At the r2SCAN level, K2NbO4H [P21] shows a density of 3.64 g/cm³ and a cohesive energy of 5.00 eV/atom. At the r2SCAN level, LiBH4 [P212121] shows a static permittivity of 6. At the PBEsol, with HSE06's band energies level, Mg2CaSb2 [P-3m1] (carriers: electrons) shows an electron mobility from full matrix elements, along the best axis of 200 cm²/(V s), an electron mobility in the basal plane, where the crystal is tetragonal, trigonal or hexagonal of 200 cm²/(V s), an electron mobility along c, where the crystal is tetragonal, trigonal or hexagonal of 67 cm²/(V s), a weighted electron mobility, the mobility times the density-of-states mass to the power 3/2 of 150 cm²/(V s), a momentum relaxation time of electrons of 27 fs and a size of the Seebeck coefficient with 10¹⁸ electrons per cm³, by that model of 460 μV/K. At the r2SCAN level, BeSO4 [I-4] shows an electronic permittivity of 2.39.